Simulation summary

HSE06-D3//r2SCAN+rVV10 predicts that EtOH adsorbed on β-Si3N4(0001) with 6.0 OH and 6.0 NH per nm² (coverage 0.67 per nm², intact) (remark: not checked against measurements; the surface is metastable, as it has a lower form) has a ΔE_ads (negative means binding) of -0.75 eV.